Calculated properties

1. MgCd2Hg2S5 in I-4m2: PET-OMat-S (machine-learned potential) bulk modulus 52 GPa
2. Sr₄Ca₃ in I4/mmm: PBEsol volume 46.4 Å³ per atom
3. NiBiTe in P3m1, Sb_Bi, 1 in every 9 substituted: r2SCAN density of states within about 0.4 eV of the Fermi level 0.418 states/eV per atom
4. chalcopyrite AgAlTe₂, Re_Ag, 1 in every 8 substituted: PBEsol (remark: doubtful: the moment doesn't fit the electron count, so bands are partly filled on this k-mesh) net spin moment of the cell 0.815 μB, largest spin moment on one atom 0.425 μB
5. Sc₆PtSe₂ in P6̄2m: PBEsol elastic constant C33 127.7 GPa, elastic constant C44 61.88 GPa, Poisson's ratio (Hill average) 0.305, longitudinal speed of sound in a polycrystal 4.883 km/s, transverse speed of sound in a polycrystal 2.584 km/s, elastic Debye temperature 319.4 K
6. Hf₂Ti₂S₅Se₃ in Pm, Bi_Se (site 1 of 3), 1 in every 6 substituted: r2SCAN+D3(BJ) lattice constant a 6.179 Å, lattice constant b 3.546 Å, lattice constant c 12.19 Å, mean distance from the doped site to its 3 nearest neighbours 3.023 Å, change in volume per atom 1.929 %
7. Ca4AlGa3O10 in C2: r2SCAN formation energy -2.83 eV per atom
8. Ta₂NbRu₂Cu, thin film exposing the (110) face, approximately 8 Å thick, with Co on the outermost Ru sites: HSE06 work function 4.10 eV
9. BaSbH in P1: PBEsol volume 27.5 Å³ per atom
10. Sn₃Si₅ in I4̄2m, Sb_Sn (site 2 of 2), 1 in every 15 substituted: r2SCAN (remark: doubtful) substitution energy 0.83 eV
11. RhNiSi₂ in P4mm, Sb_Si (next to 4 Ni, 2 Rh and 4 Si), 1 in every 16 substituted: HSE06 substitution energy 1.23 eV
12. triclinic RuP₄: PBEsol median energy of the optical transitions 3.880 eV
13. Zn3Cd5SeTe7 in Pmm2: SevenNet-0 (machine-learned potential) transverse speed of sound in a polycrystal 1.422 km/s, elastic Debye temperature 148.9 K
14. LaBiO₄ in C2/c, (001) surface plane, 10.3 Å thick: MACE-MPA-0 (machine-learned potential) surface energy 0.79 J/m²
15. C14 Laves phase CaCd₂, (101̄0) surface plane, 10.3 Å thick: HSE06 work function 3.19 eV
16. TaIr₃Al₂ in P4/mmm, Ga_Al, 1 in every 8 substituted: HSE06 density of states within about 0.4 eV of the Fermi level 0.254 states/eV per atom